DFT results

1. single Ta adatom on a free-standing pristine 1T-HfS2 monolayer: rev-vdW-DF2 on r2SCAN+rVV10 geometries (remark: the same calculation in r2SCAN+rVV10 missed its lab check; may not be converged) maximum binding energy over all sites, relative to the free atom (positive = bound) 5.51 eV, saddle-point energy for permeation relative to the free atom -3.16 eV